Task: estimate the HSE06 hybrid DFT result for Mg2HfPb (P4/mmm, tetragonal).
Answer: volume per atom 21.7 A^3/atom

Q: What does vdW-DF3-opt1 give for ZrTi3Si3Ge (Pm, monoclinic) (sheared by +5.4% between the [100] and [010] axes)?
A: The calculated Eg is 0.00 eV.

Task: estimate the MACE-MPA-0 (machine-learned potential) result for Sr2CuSb2O8 (C2/m, monoclinic) (remark: without LO-TO splitting).
Answer: highest phonon wavenumber at q = 0 (without LO–TO splitting) 762 cm^-1

Task: estimate the DFT (PBEsol) result for HfMn2AsP (I4mm, tetragonal).
Answer: density of states within about 0.4 eV of the Fermi energy 0.813 states/eV per atom and energy difference ΔE with respect to the P4/mmm ordered configuration -5.590 meV per atom